When orthorhombic BaCO3 [Pnma, No. 62] is calculated with an estimate of Ce³⁺'s light (r2SCAN+U ΔSCF and a learned potential's force constants, scaled to measurement), the estimated E_em (Ce³⁺, 5d→4f) is 3.34 eV. We ran DFT (r2SCAN) on Hf2Cr2C3 [C2/m, No. 12] and found that its formation energy is -0.56 eV atom⁻¹. We ran DFT (r2SCAN) on Ba2Ca3Si2N6(11-1) [C2/m, No. 12] and found that its surface energy σ is 0.65 J m-2. We ran DFT (r2SCAN) on Ta8SbS [P4mm, No. 99] and found that its formation energy is -0.24 eV atom⁻¹. When K2SnS3 [P-1, No. 2] is calculated with DFT (PBEsol), the mass density is 2.76 g cm⁻³ and the energy above the convex hull of competing phases is 1 meV atom⁻¹. We ran DFT (r2SCAN) on the (101) surface of Cs5Ge3 [P1] (remark: perhaps lowered by a distortion) and found that its surface energy σ is 0.10 J m-2. We ran the study of doping limits (r2SCAN, against HSE06's band edges) on PX-phase PbTiO3 and found that its n-type Fermi-level pinning position below the conduction band edge is 0.34 eV and its E_F − E_V at the p-type doping limit is 0.88 eV. When Ba4O(O2)3 [C2/m, No. 12] is calculated with hybrid DFT (HSE06), the cell volume per atom is 17.8 Å3/atom.